Calculated properties

Crystal & Space group & Method & Remark & Heat of formation [eV per atom] \\
\hline
BiLaO3 & R3c & HSE06 & - & -2.36 \\
CuInSnTe$_2$Se$_2$ & P1 & PBEsol & - & -0.26 \\
S2 Se1 Sn3 Te1 & P$\bar{1}$, #2 & LDA & doubtful: it includes the strain energy of another functional's geometry & -0.40 \\
Rb$_2$CdZn$_2$S$_4$ & C2/m & r²SCAN+D4 & - & -1.14 \\